Formula & Space group & System & Method & Remark & Result \\
\hline
ordered Sn₀.₂₅Ge₀.₇₅S & Pm, #6 & - & SevenNet-l3i5 (machine-learned potential) & doubtful: it includes the strain energy of another functional's geometry & formation energy per atom -0.30 eV per atom \\
γ′-Fe₄C & Pm3̄m, #221 & -1.5% uniaxial strain along [111] & DFT (PBE) & - & net magnetization 1.63 μ_B/atom \\
PdAg₃Sn₄ & P2/m, #10 & - & DFT (PBEsol) & - & mass density 8.683 g/cm^3; mean nearest-neighbour (NN) spacing 2.750 angstrom; unit-cell parameter a 5.545 angstrom; lattice parameter b 4.234 angstrom; c lattice constant 7.371 angstrom; β (conventional cell) 90.06 deg \\
InPb₂NbO₆ & P4/mmm, #123 & - & DFT (PBEsol) & - & unit-cell parameter a 4.084 angstrom; c lattice constant 8.232 angstrom; mass density 8.687 g/cm^3; mean nearest-neighbour (NN) spacing 2.151 angstrom \\
wurtzite Si₀.₅Ge₀.₅ & - & - & DFT (PBE) & - & mean atomic volume 22.1 A^3/atom \\
HfVS₄ & Pc, #7 & - & DFT (PBE) & - & average distance from the V site to its 7 nearest neighbors 2.483 angstrom \\
MgAg₂SiSe₄ & I4̄, #82 & - & HSE06@PBE & - & calculated electronic band gap 2.13 eV \\
ordered Cd₀.₂₅Zn₀.₇₅Te & Cm, #8 & - & Stillinger-Weber (force field) & - & mean atomic volume 29.7 A^3/atom \\
ordered Nb₀.₅Ta₀.₅Al₃ & P4/mmm, #123 & at 16 GPa & r2SCAN+SOC & - & DOS near EF (about ±0.2 eV) 0.121 states/eV per atom \\
TiCo₂Nb & P4/mmm, #123 & - & DFT (PBEsol) & not the ground state & mass density 8.030 g/cm^3; mean nearest-neighbour (NN) spacing 2.590 angstrom; unit-cell parameter a 4.235 angstrom; c lattice constant 2.983 angstrom; average distance from the Nb site to its 8 nearest neighbors 2.590 angstrom \\
BaCaMn₂O₆ & P4/mmm, #123 & - & PW91 & not the ground state; doubtful & DOS near EF (about ±0.2 eV) 0.261 states/eV per atom; spin polarization near the Fermi level 93.56 % \\
BaSrHfZrO₆ & P4/nmm, #129 & +3% shear strain between [001] and [110] & PBE0@PBE & - & calculated electronic band gap 5.86 eV \\
CuAu-type In₀.₅Ga₀.₅P & - & - & DFT (PBE) & - & bulk modulus B0 67 GPa \\
TaFeSb & F4̄3m, #216 & on the lattice of VFeSb & DFT (PBE) & - & net magnetization 0.00 μ_B/atom \\
NaAg₂ & Fd3̄m, #227 & - & DFT-LDA & - & DOS near EF (about ±0.2 eV) 0.262 states/eV per atom; shear modulus (VRH average) 31.96 GPa; E_Hill 82.75 GPa; elastic stiffness constant C11 97.51 GPa; elastic stiffness constant C12 51.96 GPa; elastic stiffness constant C44 40.11 GPa \\
lanthanum scandate & P3m1, #156 & - & PET-OMat-S (machine-learned potential) & - & elastic stiffness constant C11 177.9 GPa; elastic stiffness constant C12 132.2 GPa; elastic stiffness constant C13 57.18 GPa; elastic stiffness constant C33 125.2 GPa; elastic stiffness constant C44 54.65 GPa \\